Simulation summary

Within r2SCAN+SOC, the (001) surface of Ti2Ta2C3 [C2/m] (5.2 Å film) is found to have a density of states N(E) averaged over approximately E<sub>F</sub> ± 0.2 eV of 0.659 states/eV per atom.
Within EAM (force field), orthorhombic PtAu<sub>5</sub>Cu<sub>6</sub>(001) surface [Immm] (5.9 Å thin film) is found to have a γ<sub>surf</sub> of 1.3 J/m².
Within PBEsol, Ca at the La position (next to 12 La) in tetragonal La<sub>5</sub>Au [P4/mmm] (1 in every 20 substituted) is found to have a density of states N(E) averaged over approximately E<sub>F</sub> ± 0.4 eV of 1.325 states/eV per atom.
Pb at the Ru position (site 1 of 2) in orthorhombic Ru<sub>2</sub>Si [Pnma] (dopant: Pb, 6.25%) was studied in HSE06, where its density of states N(E) averaged over approximately E<sub>F</sub> ± 0.4 eV equals 0.438 states/eV per atom.
A neutral B interstitial in tetragonal YFeIn<sub>5</sub> [P4/mmm] (28-site supercell, all Δμ = 0 relative to the elemental phases) was studied in r²SCAN, where its defect formation enthalpy ΔH<sub>f</sub> equals 1.9 eV.
A neutral Sn vacancy in Cs2SnHgBr6 [Fm-3m] (40-atom cell) was studied in Hartree-Fock (remark: doubtful), where its calculated widest band gap in the vicinity of the Fermi level equals 4.454 eV and its calculated ε(lowest unoccupied) − ε(highest occupied) equals 4.454 eV.
rhombohedral W<sub>7</sub>Ni<sub>6</sub> [R-3m] was studied in vdW-DF-cx (remark: doubtful: it includes the strain energy of another functional's geometry), where its formation energy from the elements equals 0.0 eV atom⁻¹.
Within r²SCAN, hexagonal MgCu<sub>3</sub>Zn<sub>2</sub>(10-10) surface [P6<sub>3</sub>/mmc] (10.8 Å thin film) is found to have a density of states N(E) averaged over approximately E<sub>F</sub> ± 0.2 eV of 0.344 states/eV per atom.
The (010) surface of Rb2CaSn2Se4 [C2/m] (4.2 Å film) was studied in BLYP, where its electron affinity (EA) equals 2.8 eV.
Au9In3Bi2Sb [R3] was studied in PBEsol, where its formation energy from the elements equals -0.1 eV atom⁻¹.
Within r2SCAN+rVV10, orthorhombic MoInO<sub>4</sub> [Cmmm] is found to have a calculated E<sub>g</sub> of 0.7 eV.
orthorhombic Co<sub>2</sub>NiAgAl<sub>4</sub> [Cmmm] was studied in PBEsol, where its bulk modulus B equals 161 GPa.